Calculated properties

[PW91] MgFe3Se4 (P-4m2), antiferromagnetic order between adjacent (110) planes (remark: doubtful: it includes the strain energy of another functional's geometry): E − EFM (reference started ferromagnetic) = -174.0 meV per Fe atom
[LDA] SrLaFe2O6 (P4/mmm), without spin polarization (remark: doubtful: it includes the strain energy of another functional's geometry): E − EFM (reference started ferromagnetic) = 508.2 meV per Fe atom
[optB88-vdW] Fe2AsBr (P-6m2), no spin (remark: doubtful: it includes the strain energy of another functional's geometry): E − EFM (reference started ferromagnetic) = 347.1 meV per Fe atom
[RPBE] ScBiFe2O6 (R3), without spin polarization (remark: doubtful: it includes the strain energy of another functional's geometry): E − EFM (reference started ferromagnetic) = 743.0 meV per Fe atom
[revPBE] α-iron(II) sulphate, without spin polarization (remark: doubtful: it includes the strain energy of another functional's geometry): E − EFM (reference started ferromagnetic) = 1806 meV per Fe atom
[PBEsol] Pb2FeNbO6 (Pmm2), antiferromagnetic order between adjacent (001) planes (remark: doubtful): E − EFM (reference started ferromagnetic) = -32.80 meV per Fe atom
[PBEsol] cubic perovskite strontium ferrate(IV) (Pm-3m), without spin polarization (remark: doubtful: it includes the strain energy of another functional's geometry): E − EFM (reference started ferromagnetic) = 928.7 meV per Fe atom
[LDA] RbZrFeAs2 (I-4m2), antiferromagnetic order between adjacent (110) planes (remark: doubtful: it includes the strain energy of another functional's geometry): E − EFM (reference started ferromagnetic) = 55.85 meV per Fe atom
[LDA] Fe2PBr (P4mm), antiferromagnetic order between adjacent (110) planes (remark: doubtful: it includes the strain energy of another functional's geometry): E − EFM (reference started ferromagnetic) = 59.39 meV per Fe atom
[r2SCAN+rVV10] FeNbS4 (P-6m2), without spin polarization (remark: doubtful: it includes the strain energy of another functional's geometry): E − EFM (reference started ferromagnetic) = 393.9 meV per Fe atom
[PBE] diiron arsenide (P4/nmm), without spin polarization (remark: doubtful: it includes the strain energy of another functional's geometry): E − EFM (reference started ferromagnetic) = 191.1 meV per Fe atom
[r2SCAN] FeB2N3 (R32), antiferromagnetic order between adjacent (10-10) planes (remark: doubtful: it includes the strain energy of another functional's geometry): E − EFM (reference started ferromagnetic) = -246.1 meV per Fe atom
[PBE] Fe3Sn (Fm-3m), without spin polarization: E − EFM (reference started ferromagnetic) = 499.6 meV per Fe atom
[r2SCAN] Fe6GaSn (P-6m2), without spin polarization (remark: doubtful: it includes the strain energy of another functional's geometry): E − EFM (reference started ferromagnetic) = 964.5 meV per Fe atom
[r2SCAN] barium ferroniobate (P4/mmm), antiferromagnetic order between adjacent (001) planes (remark: doubtful: it includes the strain energy of another functional's geometry): E − EFM (reference started ferromagnetic) = 2.48 meV per Fe atom
[LDA] BaFe2P2I2 (Immm), without spin polarization (remark: doubtful: it includes the strain energy of another functional's geometry): E − EFM (reference started ferromagnetic) = 41.27 meV per Fe atom
[LAK] Sr2Fe2OS2F2 (I4/mmm), no spin (remark: doubtful: it includes the strain energy of another functional's geometry): E − EFM (reference started ferromagnetic) = 1637 meV per Fe atom
[PBE] SnFeGe (Ima2), spins alternating (001) planes (remark: doubtful: it includes the strain energy of another functional's geometry): E − EFM (reference started ferromagnetic) = -36.93 meV per Fe atom
[PW91] Ta3FeS6 (P6_322), without spin polarization (remark: doubtful: it includes the strain energy of another functional's geometry): E − EFM (reference started ferromagnetic) = 19.89 meV per Fe atom
[LDA (VWN)] D03 Fe3Ga (Fm-3m), spins alternating (110) planes (remark: doubtful: it includes the strain energy of another functional's geometry): E − EFM (reference started ferromagnetic) = 65.03 meV per Fe atom
[r2SCAN] LuFe2O4 (R-3m), antiferromagnetic order between adjacent (10-10) planes (remark: doubtful: it includes the strain energy of another functional's geometry): E − EFM (reference started ferromagnetic) = -47.34 meV per Fe atom
[PBEsol] antiperovskite tetrairon mononitride, without spin polarization (remark: doubtful: it includes the strain energy of another functional's geometry): E − EFM (reference started ferromagnetic) = 255.9 meV per Fe atom
[LDA] NaFeSn2O6 (C2/c), without spin polarization (remark: doubtful: it includes the strain energy of another functional's geometry): E − EFM (reference started ferromagnetic) = -264.3 meV per Fe atom
[revPBE] Fe3AlH (Pm-3m), without spin polarization (remark: doubtful: it includes the strain energy of another functional's geometry): E − EFM (reference started ferromagnetic) = 358.5 meV per Fe atom